DFT results

α-quartz SiO2(0001) with 9.7 geminal silanols per nm² and an OH-for-F exchange density of 6.3 nm⁻², one impact of a neutral 25 eV Ar atom, incident along the normal, aimed at a point 0.1 Å from the highest Si atom, on a line that passes 1.10 Å from F 0.1 Å above the top and 1.50 Å from O 0.4 Å below the top, slab at 0 K, depths below the host's highest atom, negative above it; r2SCAN molecular dynamics (remark: one trajectory, not a mean); distance from the projectile to the nearest atom at 81.1 fs 2.20 angstrom; distance from the projectile to the nearest atom at 108.1 fs 2.73 angstrom; distance from the projectile to the nearest atom at 135 fs 2.99 angstrom; distance from the projectile to the nearest atom at 160.3 fs 3.22 angstrom; distance from the projectile to the nearest atom at 186.3 fs 3.39 angstrom
bare Ru(0001), one impact of a neutral 35 eV Ar atom, incident along the normal, on a line that passes 0.77 Å from Ru at the top and 1.30 Å from Ru 2.0 Å below the top, slab at 0 K, depths below the host's highest atom, negative above it; r2SCAN molecular dynamics (remark: one trajectory, not a mean); distance from the projectile to the nearest atom at 29.5 fs 1.69 angstrom; distance from the projectile to the nearest atom at 38.6 fs 1.81 angstrom; distance from the projectile to the nearest atom at 56.1 fs 2.58 angstrom; distance from the projectile to the nearest atom at 64 fs 2.98 angstrom; distance from the projectile to the nearest atom at 71.7 fs 3.28 angstrom; distance from the projectile to the nearest atom at 87.1 fs 4.14 angstrom
fluorinated monoclinic HfO2(-111), with 18.3 F per nm², one impact of a neutral 25 eV Ar atom, incident at 55° from the normal, on a line that passes 1.85 Å from F 1.2 Å above the top and 0.91 Å from F 0.9 Å above the top, slab at 0 K, depths below the host's highest atom, negative above it; r2SCAN molecular dynamics (remark: one trajectory, not a mean); distance from the projectile to the nearest atom at 1.2 fs 3.28 angstrom; distance from the projectile to the nearest atom at 7.1 fs 2.97 angstrom; distance from the projectile to the nearest atom at 13 fs 2.78 angstrom; distance from the projectile to the nearest atom at 18.9 fs 2.74 angstrom; distance from the projectile to the nearest atom at 24.8 fs 2.55 angstrom; distance from the projectile to the nearest atom at 30.8 fs 2.19 angstrom
Si(100)-(2×1), with one Cl on each dimer atom, one impact of a neutral 5 eV Cl atom, incident along the normal, on a line that passes 1.91 Å from Si 1.2 Å below the top and 0.14 Å from Si 2.5 Å below the top, slab at 0 K, depths below the host's highest atom, negative above it; r2SCAN molecular dynamics (remark: one trajectory, not a mean); distance from the projectile to the nearest atom at 75.3 fs 2.77 angstrom; distance from the projectile to the nearest atom at 87.1 fs 2.33 angstrom; distance from the projectile to the nearest atom at 101.7 fs 2.09 angstrom; distance from the projectile to the nearest atom at 104.7 fs 2.09 angstrom; distance from the projectile to the nearest atom at 182.7 fs 2.10 angstrom; distance from the projectile to the nearest atom at 224.7 fs 1.96 angstrom
bare W(110) surface, one impact of a neutral 35 eV Ar atom, incident along the normal, aimed at a point 0.1 Å from the middle of the widest gap between the top atoms, on a line that passes 1.57 Å from W at the top and 1.73 Å from W at the top, slab at 0 K, depths below the host's highest atom, negative above it; r2SCAN molecular dynamics (remark: one trajectory, not a mean); distance from the projectile to the nearest atom at 37.9 fs 1.71 angstrom; distance from the projectile to the nearest atom at 78.5 fs 2.50 angstrom; distance from the projectile to the nearest atom at 104.1 fs 3.09 angstrom; distance from the projectile to the nearest atom at 127.6 fs 3.91 angstrom; distance from the projectile to the nearest atom at 151 fs 4.71 angstrom
TiN(111), with a full layer of O in the places of the next N, one impact of a neutral 25 eV Ar atom, incident along the normal, on a line that passes 0.46 Å from O 0.9 Å above the top and 1.34 Å from Ti at the top, slab at 0 K, depths below the host's highest atom, negative above it; r2SCAN molecular dynamics (remark: one trajectory, not a mean); distance from the projectile to the nearest atom at 68.5 fs 2.35 angstrom; distance from the projectile to the nearest atom at 93.5 fs 2.77 angstrom; distance from the projectile to the nearest atom at 113.1 fs 3.04 angstrom; distance from the projectile to the nearest atom at 132.7 fs 2.83 angstrom; distance from the projectile to the nearest atom at 151 fs 2.83 angstrom; distance from the projectile to the nearest atom at 169.3 fs 3.67 angstrom
clean β-Si3N4 (0001) surface after reconstruction, one impact of a neutral 25 eV Br atom, incident along the normal, aimed at a point 0.1 Å from the highest Si atom, on a line that passes 0.10 Å from Si 0.6 Å below the top and 1.66 Å from N at the top, slab at 0 K, depths below the host's highest atom, negative above it; r2SCAN molecular dynamics (remark: one trajectory, not a mean); distance from the projectile to the nearest atom at 68.2 fs 2.49 angstrom; distance from the projectile to the nearest atom at 106.8 fs 1.98 angstrom; distance from the projectile to the nearest atom at 136.5 fs 2.37 angstrom; distance from the projectile to the nearest atom at 164.2 fs 2.21 angstrom; distance from the projectile to the nearest atom at 228.3 fs 2.50 angstrom; distance from the projectile to the nearest atom at 269.9 fs 2.41 angstrom
Mo(110), with half a layer of O in threefold hollows (2×1), one impact of a neutral 35 eV Ar atom, incident along the normal, aimed at a point 0.1 Å from the highest Mo atom, on a line that passes 1.77 Å from O 1.1 Å above the top and 1.78 Å from O 1.1 Å above the top, slab at 0 K, depths below the host's highest atom, negative above it; r2SCAN molecular dynamics (remark: one trajectory, not a mean); distance from the projectile to the nearest atom at 33.9 fs 2.18 angstrom; distance from the projectile to the nearest atom at 43.3 fs 2.68 angstrom; distance from the projectile to the nearest atom at 52.4 fs 2.91 angstrom; distance from the projectile to the nearest atom at 61.5 fs 2.96 angstrom; distance from the projectile to the nearest atom at 79.6 fs 3.24 angstrom; distance from the projectile to the nearest atom at 88.6 fs 3.53 angstrom